First-principles data

Q: What does rVV10 give for HfPt3S8 [C2/m, #12]?
A: The volume is 20.6 A^3/atom.

Q: What does r2SCAN meta-GGA give for Cd2SnGeAs4 [I-4]?
A: The volume is 26.8 A^3/atom.